{"compound": "amorphous InGaZnO4 (cooled at 270 K/ps)", "system": "In atom (bonded to 5 O and 1 H; to 6 O without the defect; 1.83 Å from the defect) at interstitial H (charge -1; as H on metal; nearest metals Zn at 1.6 Å, In at 1.8 Å, Zn at 3.0 Å, Ga at 3.2 Å and In at 3.3 Å)", "method": "DFT-r2SCAN", "remark": "such values missed their lab check, which had only other elements; a learned potential made the glass; usually not the lowest form at this charge; includes a lasting rearrangement of the glass", "quadrupole coupling constant C_Q of ¹¹⁵In [MHz]": 169, "asymmetry parameter of the nuclear quadrupole interaction": 0.40}